Calculated properties

## a shorted capacitor of polar (Pca21) Hf0.5Zr0.5O2 (001) between Cu(111) electrodes, 8 cation planes thick, ordered alloy, fcc Cu strained to fit the film, abrupt single-domain model, polarization counted from cubic fluorite
RPBE on r2SCAN+rVV10 geometries results
remark: the same calculation in HSE06 missed its lab check
electron barrier (interface that the polarization points toward): 2.49 eV
hole barrier (interface that the polarization points toward): 1.68 eV

## the reactant complex of the gas-phase ligand exchange GaF3 + GeH4 → GaHF2 + GeH3F, singlet
ωB97X-D3(BJ) results
Ga-F distance (bond that the reaction breaks): 1.75 Å
Ga-F Mayer bond order (bond that the reaction breaks): 0.96
Ge-H distance (bond that the reaction breaks): 1.59 Å
Ge-H Mayer bond order (bond that the reaction breaks): 0.73
Ga-H distance (bond that the reaction forms): 1.89 Å
Ga-H Mayer bond order (bond that the reaction forms): 0.22